| formula | symmetry | functional | ΔEf [eV atom⁻¹] |
|---|---|---|---|
| tetragonal Au₄Lu | I4/m | r2SCAN meta-GGA | -0.62 |
| Ge3SbTe6 | P21/m | r2SCAN+rVV10 | 0.02 |
| orthorhombic Pd₅PtSb₂ | Pbam | r2SCAN meta-GGA | -0.32 |
| orthorhombic BrScTe | Pmmn | r2SCAN+rVV10 | -1.65 |
| monoclinic Ga₅Zn₂ | C2/c | r2SCAN meta-GGA | 0.10 |
| triclinic C₁₀H₁₃N₃O₃ | P-1 | r2SCAN+rVV10 | -0.21 |
| hexagonal PtRh₂Zn₃Zr₃ | P-62m | r2SCAN meta-GGA | -0.75 |
| orthorhombic B₄Cr₂Ta | Immm | r2SCAN meta-GGA | -0.55 |
| orthorhombic Ag₅Al₆Ca₃ | Pmmn | r2SCAN meta-GGA | -0.29 |
| monoclinic O₁₉Os₄Sr₇ | C2/m | r2SCAN meta-GGA | -2.21 |
| Sr4GaNbO8 | P21/c | r2SCAN meta-GGA | -2.99 |
| Na2Ag3Zn | R-3m | r2SCAN meta-GGA | -0.09 |
| monoclinic Ag₂Cs₂Te₄U | C2/m | r2SCAN+rVV10 | -0.93 |
| tetragonal Ag₃Mg₄Ni | P4/mmm | r2SCAN meta-GGA | -0.17 |
| monoclinic Be₂Cl₆KTl | C2/c | r2SCAN+rVV10 | -1.71 |
| TlCuAsCl6 | C2 | r2SCAN+rVV10 | -0.88 |
| orthorhombic NbRu | Pmma | r2SCAN meta-GGA | -0.29 |
| cubic PdRhScZn | F-43m | r2SCAN meta-GGA | -0.83 |
| orthorhombic Ag₃Ba₂In₅ | Ibam | r2SCAN meta-GGA | -0.41 |
| Tl2Sc2PaS6 | C2/m | r2SCAN+rVV10 | -1.66 |
| monoclinic Au₂Ga₃Sr₂ | C2/m | r2SCAN meta-GGA | -0.59 |
| orthorhombic CeRhSi₂ | Cmcm | r2SCAN meta-GGA | -0.97 |
| triclinic C₁₃H₁₃Cl₂CuN₃OS | P-1 | r2SCAN+rVV10 | -0.18 |
| tetragonal CoGa₂Mn | P4/mmm | r2SCAN meta-GGA | -0.19 |